Computed values

ZnInGaO4 (space group R3m), Y on Ga's site, ordered model, neutral, 1e20 defects/cm³ by r2SCAN + T-matrix and Boltzmann transport (remark: this method missed its lab check; the real, disordered material conducts heat much less well) -> ⟨τph-def⁻¹⟩ at 0.5 THz 0.0047 ns⁻¹, ⟨τph-def⁻¹⟩ at 1 THz 0.089 ns⁻¹, ⟨τph-def⁻¹⟩ at 1.5 THz 0.62 ns⁻¹, ⟨τph-def⁻¹⟩ at 2 THz 4.9 ns⁻¹, ⟨τph-def⁻¹⟩ at 3 THz 41 ns⁻¹, ⟨τph-def⁻¹⟩ at 4 THz 43 ns⁻¹
amorphous In-Ga oxide (In:Ga = 1:1), In atom (bonded to 5 O; 2.99 Å from the defect) at interstitial H (charge +1; as a hydroxyl; nearest metals Ga at 2.5 Å, Ga at 2.6 Å, In at 2.7 Å, In at 3.0 Å and In at 3.0 Å) by DFT (r2SCAN) (remark: such values missed their lab check, which had only other elements; a learned potential made the glass) -> quadrupole coupling constant C_Q of ¹¹⁵In -113 MHz, EFG tensor asymmetry 0.89
interstitial H in amorphous In-Ga-Zn oxide (In:Ga:Zn = 10:1:1) by DD-PBE0 (remark: a learned potential made the glass; not checked against measurements) -> site-to-site spread (SD) of the lowest single-hop O–O proton transfer barrier, q = +1 0.25 eV
beta-trisilicon tetranitride, Rh_i center, spin-polarized, total moment 1 μB at charge state 0 and 0 μB at charge state -1 by DFT (r2SCAN) (remark: this method missed its lab check) -> transition level ε(0/-) measured from the VBM 3.08 eV, transition level ε(0/-) measured down from the CBM 1.91 eV
amorphous In-Zn oxide (In:Zn = 1:3), In atom (neighbours O at 2.12, 2.12, 2.16, 2.25, 2.36 and 2.41 Å; nearest metal In at 3.33 Å; 2.87 Å from the defect) at interstitial H (charge 0; as H on metal; nearest metals Zn at 1.7 Å, Zn at 1.8 Å, Zn at 2.8 Å, Zn at 2.9 Å and In at 2.9 Å) by LAK on r2SCAN geometries (remark: a learned potential made the glass; the structure isn't a minimum in HSE06; the isotropic part lacks core polarization; this form is never the stable one in HSE06) -> isotropic hyperfine constant A_iso of ¹¹⁵In -35.2 MHz, A_min(¹¹⁵In) (hyperfine principal value of smallest magnitude) -34.0 MHz, ¹¹⁵In HFCC (intermediate-magnitude principal component) -35.2 MHz, ¹¹⁵In hyperfine interaction along the principal axis of strongest coupling -36.5 MHz
reaction Ru(CH2CHCHCH2)(PhEt)(g) + 5 H2(g) → Ru(s) + PhEt(g) + 4 CH4(g), PhEt: ethylbenzene by RPBE//rev-vdW-DF2 (remark: this method missed its lab check, putting depositions too far uphill) -> electronic energy change of the reaction, ΔE -6.14 eV, ΔrG at 200 °C, pi = 1 bar for every gas -5.21 eV, ΔrG at 300 °C, pi = 1 bar for every gas -5.17 eV, ΔrG at 400 °C, pi = 1 bar for every gas -5.10 eV
hydroxylated wz-ZnO(0001) (5.6 μ-OH nm⁻²), surface O atom (bonded to H and Zn, and to Ga of the adsorbate; donating an H bond to O; 0.4 Å above the adsorbate-free surface's top heavy atom) beside the adsorbed product of the step O-H* + GaMe3 → O-GaMe2* + CH4, adsorbate coverage of 0.92 per nm² by r2SCAN on r2SCAN+rVV10 geometries (remark: the slab has an unscreened polarization field; the product may have lower forms) -> ground-state partial charge on O from Bader analysis -1.31 e, net Bader charge of the core-ionized oxygen atom, core-hole charge included -1.02 e
gas-phase fragmentation [Ge(SiH3)2]⁺ → [Ge(SiH3)]⁺ + SiH3 by ωB97M-V//ωB97X-D3(BJ) (remark: not checked against measurements) -> energy change on dissociation at 0 K 2.18 eV
cyclo[CH2CH2CH2CHCHCH] adsorbed on Al-terminated γ-TiAl(110) by rev-vdW-DF2 (remark: this method missed its lab check) -> reaction energy of formation from gaseous CH4 and gaseous H2 5.06 eV
antipolar Pbca ZrO2 co-doped with 6.25% Ga on the cation sublattice and 3.12% F on the anion sublattice, cell and ions relaxed to zero stress, single Zr30Ga2O62F2 SQS cell by r2SCAN+rVV10 -> ECN(Ga) 5.5, mean bond distance of Ga to its bonded neighbours 2.020 Å, ECN(Zr) 6.8, mean bond distance of Zr to its bonded neighbours 2.147 Å, ECN(O) 3.4, mean bond distance of O to its bonded neighbours 2.136 Å
sapphire (aluminium oxide), Vac_Al center, charge +2, spin 3/2, about C1 symmetry, nucleus: O with 4 Al at 1.88 to 2.04 Å, 5.12 Å from the atom with the most spin by r2SCAN on HSE06 geometries (remark: a lower, rearranged state exists; the state is in doubt; the sign means little, as η is near 1) -> nuclear quadrupole coupling constant of ¹⁷O -1.40 MHz
silanol-terminated SiO2 (α-cristobalite, (101) face) with 4.9 single ≡Si–OH sites per nm², Hf atom (in Cl3HfMgO; bonded to O and 3 Cl) of the adsorbed product of the step Mg-O-H* + HfCl4 → Mg-O-HfCl3* + HCl (earlier: MgCp2 binds at O-H and loses Cp as CpH, then H2O replaces the grafted group's Cp with OH, releasing CpH), adsorbate coverage of 0.61 per nm² by r2SCAN ΔSCF on r2SCAN+rVV10 geometries (remark: its lab check passed, but had no case like this; its calibration, in a metal, may not carry over; the product may have lower forms; less sure for a transition metal in a compound) -> Hf 4f7/2 core-electron binding energy (CEBE) from the adsorbate-free substrate's vacuum level on a scale anchored to one measured line 22.59 eV